| Compound | Space group | experiment | Theory | Remark | Formation energy per atom [eV/atom] |
|---|---|---|---|---|---|
| rhombohedral YSc3O6 | R-3 | - | RPA@r2SCAN | - | -3.8 |
| Pd5AuCu2 | I4/mmm | - | MACE-MPA-0 (machine-learned potential) | - | -0.1 |
| orthorhombic TiNiB | Cmcm | - | r²SCAN | - | -0.7 |
| monoclinic ordered Ba0.5Ca0.5AuAs0.75P0.25 | Cm | - | GGA-PBEsol | - | -0.9 |
| tetragonal NbRhZn | I4mm | - | revTPSS | doubtful: it includes the strain energy of another functional's geometry | -0.3 |
| hexagonal MgGa2 | P6/mmm | MgGa2 (phase not stated): formation enthalpy = -34.2 kJ/mol (referred to solid Mg and solid Ga) | r²SCAN | - | -0.1 |
| orthorhombic Ta2WVS8 | Pmm2 | - | r2SCAN+D3(BJ) | - | -1.2 |
| orthorhombic Pt2PdB | Imma | - | MS-PBEl | doubtful: it includes the strain energy of another functional's geometry | -0.2 |